Mg₃Cd₂O₅ (P6₃/mmc) was studied in r2SCAN meta-GGA, where its formation energy equals -2.2 eV per atom.

SrTa₂H₇ (I4₁md) was studied in r2SCAN meta-GGA, where its formation energy equals -0.3 eV per atom.

Within r2SCAN meta-GGA, MnScN₂ (P4/mmm) is found to have a formation energy of -1.3 eV per atom.

Within r2SCAN meta-GGA, La₃Au₅Si₂ (P-6m2) is found to have a formation energy of -0.8 eV per atom.

Within r2SCAN+rVV10, CaMgO₂ (C2/m) is found to have a formation energy of -3.1 eV per atom.

CsTaS₄ (P-1) was studied in HSE06 hybrid DFT, where its formation energy equals -1.0 eV per atom.

Ti₇Mn₂Cu₃O₂ (Imma) was studied in r2SCAN meta-GGA, where its formation energy equals -0.9 eV per atom.

Th5Pt4Cd (Pmmm) was studied in r2SCAN meta-GGA, where its formation energy equals -0.9 eV per atom.

Cs₄Li₂Cu₄NiAlF₂₄ (P2/m) was studied in r2SCAN+U, where its formation energy equals -2.5 eV per atom.

Within r2SCAN+rVV10, BeGeAs₂ (I-42d) is found to have a formation energy of -0.2 eV per atom.

CaLaNiFeO6 (Pc) was studied in r2SCAN+U, where its formation energy equals -2.4 eV per atom.

GaTi2SiN5 (C2/m) was studied in r2SCAN meta-GGA, where its formation energy equals -1.2 eV per atom.

Be₂Al₄GeSiN₈ (P1) was studied in r2SCAN meta-GGA, where its formation energy equals -1.3 eV per atom.

GaHF₄ (P2₁/c) was studied in r2SCAN+rVV10, where its formation energy equals -2.5 eV per atom.

Mg10Mn2V3O15 (Cm) was studied in r2SCAN+U, where its formation energy equals -2.7 eV per atom.

Within r2SCAN meta-GGA, Mg2VO4 (Cm) is found to have a formation energy of -2.8 eV per atom.

Within r2SCAN meta-GGA, Ir₂SiO₇ (P2₁) is found to have a formation energy of -1.4 eV per atom.

Within r2SCAN meta-GGA, TcAg₂Zn (P-3m1) is found to have a formation energy of 0.1 eV per atom.

Mn₂AlO₂F₃ (Pnma) was studied in r2SCAN+U, where its formation energy equals -2.9 eV per atom.

Pa₂AsS (R-3m) was studied in r2SCAN meta-GGA, where its formation energy equals -1.5 eV per atom.

YIn₃N₄ (P3m1) was studied in r2SCAN meta-GGA, where its formation energy equals -0.5 eV per atom.

Sr₂SnC₃ (C2/m) was studied in r2SCAN+rVV10, where its formation energy equals -0.4 eV per atom.

Within r2SCAN+U, CuCd₄O₅ (C2/m) is found to have a formation energy of -1.2 eV per atom.

Fe₄SnSe₃S₂ (P1) was studied in r2SCAN+rVV10, where its formation energy equals -0.4 eV per atom.

Within r2SCAN+rVV10, MgTe (I-43m) is found to have a formation energy of -0.9 eV per atom. Measurements on MgTe (wurtzite, P63mc) find a formation enthalpy of -209.2 kJ/mol (298 K).

ZrMo2O7 (Pc) was studied in r2SCAN+rVV10, where its formation energy equals -2.6 eV per atom.

Within r2SCAN meta-GGA, Mg₄Cd₂Pb₃ (Immm) is found to have a formation energy of -0.1 eV per atom.

Within r2SCAN+rVV10, ZrTaV₂Se₆ (C2/m) is found to have a formation energy of -0.9 eV per atom.

BiPd₂ZrS₆ (P2₁/m) was studied in r2SCAN+rVV10, where its formation energy equals -0.8 eV per atom.

Within r2SCAN+rVV10, VPt₂Sb₃ (R-3c) is found to have a formation energy of -0.3 eV per atom.

Within r2SCAN meta-GGA, ScTi₄N₅ (R-3m) is found to have a formation energy of -2.0 eV per atom.

Within r2SCAN meta-GGA, Mg₆Bi₃As (P-3m1) is found to have a formation energy of -0.4 eV per atom.